Formula; Case; Functional; Remark; χ (mean of both faces) [eV]; Calculated band gap (counting any surface states) [eV]
isolated (0001)-oriented La2O3 film with 4 cation layers, taken from the hexagonal P-3m1 structure; 3.9 × 3.9 × 6.1 Å cell setting, 2×2 lateral supercell, uptake of 3 NH3 per 53 Å² of each surface; one-shot HSE06 on r2SCAN+rVV10 orbitals and geometries; "not checked against measurements; the lowest empty level may be a vacuum state; sensitive to the arrangement of H; the k-mesh can miss a band edge"; 0.62; 4.1